[PBE0-D3(BJ)//ωB97X-D3(BJ)] gaseous YH2(NH2), name: amidodihydridoyttrium (remark: not checked against measurements): vertical IP = 8.78 eV, IP_ad (cation rearranges during geometry optimization) = 6.74 eV, electron affinity (vertical) = 0.40 eV, EA_adiab = 0.65 eV, vertical detachment energy (VDE) of the anion = 0.78 eV
[r²SCAN+rVV10] hydroxylated monoclinic ZrO2(-111) facet bearing 4.5 bridging OH groups per square nanometer, reaction [C2H5O]* + MoO2Cl2 → Cl* + [C2H5O]MoO2Cl at a full inhibitor layer of ethanol (bound by EtOH + OH* → C2H5O* + H2O; 4.5 per nm²), 1.33 nm² of surface per supercell (remark: not checked against measurements; other bonds change too): E(separated products) − E(separated reactants) = -0.01 eV
[optB88-vdW//rev-vdW-DF2] reaction Ni(Me-amd)2* → Ni(CH3NC(CH3)NCH2)(Me-amd)* + H* on Ni-terminated δ-Ni2Si(100) (axes b < a < c), Me-amd: N,N'-dimethylacetamidinate (remark: the same calculation in rev-vdW-DF2 missed its lab check): activation energy (Ea) relative to the adsorbed reactant state = 0.86 eV, energy of the activated complex relative to the reactant in the gas phase = -3.53 eV
[LDA] BaTiO3 in its perovskite form, (001) layer strained to match the SrRuO3 lattice in plane, P4mm symmetry, referred to pseudocubic axes a ≤ b (remark: not checked against measurements): a = 3.864 angstrom, unit-cell edge length b = 3.864 angstrom, lattice parameter c = 4.064 angstrom, volume per formula unit = 60.69 Å3, ⟨B–X–B⟩ angle (B = octahedral cation, X = bridging anion) = 173.9 deg
[HSE06-D3(BJ)//r²SCAN+rVV10] clean 2×2-reconstructed AlN(0001) with aluminum adatoms, neutral Ga atom on Al's site, simulation box cross-sectional area: 1.00 nm2 (remark: its k-points omit Γ, so the gap may be too wide): calculated gap of the thin slab with its surface states (with Ga in an adatom's place) = 1.87 eV, highest occupied level of the slab (with Ga in an adatom's place, relative to vacuum) = -4.74 eV, lowest unoccupied level of the slab (with Ga in an adatom's place, relative to vacuum) = -2.87 eV, calculated gap of the thin slab with its surface states (with Ga in the top atomic layer (a site that bears an adatom)) = 1.84 eV, highest occupied level of the slab (with Ga in the top atomic layer (a site that bears an adatom), relative to vacuum) = -4.62 eV, lowest unoccupied level of the slab (with Ga in the top atomic layer (a site that bears an adatom), relative to vacuum) = -2.78 eV
[PBE0-D3(BJ)/SMD//B3LYP-D4] Si–C cleavage reaction of Si(OH)F2-CH2SiH3 (a cluster modeling SiC or SiCO) with HF in water, 1 M etchant, 3 more waters treated explicitly, associative channel (remark: this method missed its lab check; the change with temperature is unreliable): log10 of the reaction rate per bond in 1/s from the Eyring equation at 80 °C with 1 M etchant = -10.0
[ωB97M-V//ωB97X-D3(BJ)] fragmentation of gaseous IrOF3⁺ to IrF3⁺ and a neutral O atom (remark: not checked against measurements; unsure, as CCSD(T) disagrees; includes a large, rough spin-orbit shift; a ground state's spin is unsure): ΔE of dissociation at 0 K = 3.07 eV
[r²SCAN+rVV10 with HSE06 band edges] alpha-MoTe2, Al_i defect (remark: a lower state may be missing; a further charge may be stable; a charge may not be stable): most positive thermodynamically stable charge state = 2 e
[HSE06 ΔSCF] amorphous HfO2/amorphous InGaZnO4 heterostructure, In atom (bonded to 5 O at 2.06 to 2.28 Å; 4.1 Å from the defect's centre; 2.5 Å into the amorphous InGaZnO4 from the interface) at an O vacancy with added H (charge +3; 0.2 Å into the amorphous InGaZnO4 from the interface) in a stack (remark: atoms' shifts narrowly missed their lab check; one small model of the interface; includes a wider rearrangement of the stack; atoms move off their sites; the passivant doesn't stay bonded at the defect): In 3d binding energy shift relative to the average inside the defect-free amorphous InGaZnO4 = 0.52 eV
[r²SCAN] Si0.5Ge0.5(100), with OH on each dimer's Si and H on its Ge, on alternate sides of the row, recoil ejection of OH from the surface, whole OH group kicked along the outward surface normal, 1 O–Si bond to the surface, group's O atom 0.57 Å below the topmost atom, 1.22 nm² cell, 0 K (remark: not checked against measurements): unrelaxed removal energy of neutral OH (all atoms fixed) = 4.72 eV
[vdW-DF2] Al(CH3)2Cl/Cu(100) (clean surface), molecular adsorption, coverage 0.99 nm⁻² (remark: the same calculation in r2SCAN+rVV10 missed its lab check; counts from the monomer, though the vapour can be largely dimers): electronic adsorption energy ΔE_ads, exothermic negative = -0.63 eV
[rev-vdW-DF2//r²SCAN+rVV10] α-cristobalite SiO2(101) terminated by 4.9 non-geminal single silanol groups per nm², reaction O-Hf(C5H5)(NMe2)2* + O3 → O-Hf(NMe2)2(C5H5O3)* (oxidant's insertion; following O-H* + HfCp(NMe2)3 → O-Hf(C5H5)(NMe2)2* + HNMe2; the grafted Hf is bonded to one O of the surface), slab model with a 1.63 nm² lateral cell (remark: not checked against measurements; an electron probably moves on adsorption; its electronic state is in doubt; the surface has already gained unpaired spins): ΔE_ads before reaction (negative if bound) = -0.58 eV
[r²SCAN] single O atom inserted into amorphous W2C, in one cell, at the most stable site, with nearby atoms W 2.12, W 2.17, W 2.18, W 2.18, W 2.23 Å away (remark: a learned potential made the glass): AIM charge of O = -1.26 e, approximate partial molar volume of oxygen (per atom) = 4.7 Å3, largest shift in a host atom's position (one tungsten atom) = 0.21 angstrom
[HSE06 on r²SCAN geometries] amorphous In-Ga-Zn oxide (In:Ga:Zn = 3:2:1), O atom (bonded to 1 In, 1 Ga and 1 Zn; 3.13 Å from the defect) at an O vacancy holding one H (charge +1; as H on metal; the missing O was bonded to 2 In and 1 Zn; nearest metals In at 1.9 Å, Zn at 2.3 Å, In at 2.6 Å, Ga at 2.9 Å and Ga at 3.3 Å) (remark: such values missed their lab check; a learned potential made the glass; includes a lasting rearrangement of the glass): NQCC C_Q for ¹⁷O = -5.82 MHz
[HSE06] missing O atom with N added, near the boundary of amorphous Al2O3 on amorphous InGaZnO4, at a depth of 6.4 Å in amorphous InGaZnO4 from interface 1 (remark: one site in one model): net spin polarization N↑ − N↓ in charge state 0 = 1 Bohr magnetons, d(N–Zn), shortest bond of the N atom, q = 0 = 2.07 angstrom, q_IAO(N), charge state 0 = -0.94 e, largest atomic Hirshfeld spin population, on N, charge state 0 = 0.64 Bohr magnetons
[PBE0-D3(BJ)//ωB97X-D3(BJ)] O-loss channel forming ReOF⁻ in DEA to gaseous ReO2F (remark: not checked against measurements): thermodynamic threshold energy at 0 K = 4.63 eV
[r²SCAN] cubic GaAs, Sr_Ga defect, defect charge -1, Sr relaxes away from the ideal site: strontium–arsenic separation (3 closest As atoms neighbouring Sr or its initial position) = 2.89 angstrom, interatomic distance between Sr and the 4th nearest of the arsenic atoms neighboring it or its starting position = 2.92 angstrom
[HSE06 on r²SCAN geometries] a-In2O3, In atom (bonded to 6 O; 3.24 Å from the defect) at interstitial H (charge -1; as a hydroxyl; nearest metals In at 2.6 Å, In at 2.7 Å, In at 3.0 Å, In at 3.2 Å and In at 3.2 Å) (remark: such values missed their lab check, which had only other elements; a learned potential made the glass; it may ionize in a larger cell; metals trap two of the electrons, and in HSE06 such forms are almost never as stable as charge +1; includes a lasting rearrangement of the glass): ¹¹⁵In C_Q = 129 MHz
[PBEsol on r²SCAN geometries] cubic SiC (F-43m), Cu_i at a (110) anti-phase boundary (APB), after in-plane rigid-body translation from the ideal configuration, in the +1 charge state (remark: not checked against measurements; the reference site may not be converged): segregation energy at the lowest-energy site in the fault (negative = bound) = 0.154 eV, segregation energy at the lowest-energy site near the fault (negative = bound) = -0.027 eV
[BEEF-vdW on rev-vdW-DF2 geometries] bare Mo(110), ordered monolayer of the thiol C11H24OS (R-SH → RS* + ½ H2, R = 11-hydroxyundecyl), 3.58 molecules per nm², 1 per cell (remark: this kind of calculation missed its lab check; such changes were mostly too negative): work function shift relative to the uncoated surface = -1.22 eV
[optB88-vdW//rev-vdW-DF2] SiCl2* → SiCl* + Cl* step on the Si-terminated PtSi(011) slab (axes b < a < c) (remark: not checked against measurements): reaction energy at infinite separation of the adsorbed species = -0.43 eV
[LAK on r²SCAN geometries] amorphous multicomponent oxide with In, Ga and Zn cations in a mole ratio of 4:1:1, In atom (bonded to 5 O; 2.98 Å from the defect) at interstitial H (charge +1; as a hydroxyl; nearest metals In at 2.7 Å, Ga at 2.7 Å, In at 2.7 Å, In at 2.8 Å and In at 2.9 Å) (remark: such values missed their lab check, which had only other elements; a learned potential made the glass): ¹¹⁵In C_Q = -286 MHz
[r²SCAN] cubic Ge (Fd-3m), tensile loading in the [100] direction, uniaxial stress state: bond length d of the most stretched Ge–Ge pair at a tensile strain of 27.5% = 2.639 angstrom, bond length d of the most stretched Ge–Ge pair at a tensile strain of 30% = 2.650 angstrom
[LAK] Zr3In (Pm-3m), r2SCAN structure: areal ballistic conductance for transport normal to the (001) plane = 0.502 ×10¹⁵ S/m², areal ballistic conductance for transport normal to the (110) plane = 0.506 ×10¹⁵ S/m², areal ballistic conductance for transport normal to the (111) plane = 0.489 ×10¹⁵ S/m²
[r²SCAN+rVV10] bare Rh(111) surface, C atom (in C2H5; bonded to 3 H and C) of the adsorbed product of the step ZnEt2 → ZnEt* + Et*, at a coverage of 1.01/nm² (remark: the product may have lower forms): r(C-H) = 1.10 angstrom, d(C–C) = 1.51 angstrom, vertical position with respect to the top non-H surface atom prior to adsorption = 2.8 angstrom
[optB88-vdW//rev-vdW-DF2] the reaction MoOCl4(g) + 6 Si2Cl6(g) + H2(g) → MoSi2(s) + 10 SiCl4(g) + H2O(g) (remark: this method missed its lab check, putting depositions too far uphill): E_elec(products) − E_elec(reactants) = -3.32 eV, reaction free energy at 200 °C with each gas at 1 bar = -4.73 eV, reaction free energy at 300 °C with each gas at 1 bar = -5.01 eV, reaction free energy at 400 °C with each gas at 1 bar = -5.27 eV
[scalar-relativistic Hartree-Fock] S + As system (two neutral atoms in free space), head-on impact, CM-frame energies, lowest electronic state obtained (remark: not checked against measurements): distance of closest approach at 1 eV = 1.693 angstrom, distance of closest approach at 3 eV = 1.615 angstrom, distance of closest approach at 10 eV = 1.459 angstrom, distance of closest approach at 30 eV = 1.257 angstrom, distance of closest approach at 100 eV = 0.978 angstrom, distance of closest approach at 300 eV = 0.724 angstrom
[r²SCAN] amorphous multicomponent oxide with In, Ga and Zn cations in a mole ratio of 2:1:2, O atom (bonded to 4 Zn; 3.07 Å from the defect) at interstitial H (charge -1; as H on metal; nearest metals Zn at 1.6 Å, In at 2.0 Å, Zn at 2.8 Å, Zn at 3.5 Å and Zn at 3.6 Å) (remark: not checked against measurements; a learned potential made the glass; usually not the lowest form at this charge; without the cell's charged background, about 0.2 eV higher per unit of positive charge; with the core hole its sign may differ): ΔEB(O 1s, initial state) with respect to the pristine-film O average = -0.20 eV, initial-state contribution to the O 1s binding energy shift, referenced to the same atom with no defect present = -0.04 eV
[rev-vdW-DF2] Al(C2H5)(acac) adsorbed on Al/Sc-terminated Al3Sc(111), acac: acetylacetonate (remark: this method missed its lab check): ΔEf [Al(s), CH4(g), H2O(g), H2(g) reference] = 3.59 eV
[r²SCAN] O vacancy with 2 N in place of 2 O beside it near the interface of amorphous Al2O3 on bixbyite In2O3(001), at a depth of 0.1 Å in amorphous Al2O3 from interface 1 (remark: one site in one model; shallow levels aren't counted; includes a wider rearrangement of the stack): stable defect charge at EF = 0, with EF measured from the VBM of bixbyite In2O3 = 2 e, lowest-energy charge state when the Fermi level lies at the conduction band edge of bixbyite In2O3 = 0.00 e
[RPBE//rev-vdW-DF2] reaction Co(EtCp)* + H* → Co* + EtCpH* on Al/Co-terminated CoAl(110), EtCpH: 1-ethylcyclopentadiene (remark: this method puts whole depositions too far uphill; may include the slab's own magnetism; the program warned about an electronic state): reaction energy at infinite separation of the adsorbed species = 1.38 eV
[r²SCAN+rVV10] bare C54-TiSi2(001), Cl atom (bonded to Ti of the surface; one of 2 alike) of reacted SiH2Cl2 (split into SiH2 (on Si and Ti) and 2 × Cl (on Ti)), coverage 0.64 per nm² (remark: the thin slab distorts; the surface is metastable, as it has a lower form; other products may be lower): Cl–Ti(surf) bond length = 2.26 angstrom, vertical position with respect to the top non-H surface atom prior to adsorption = 2.4 angstrom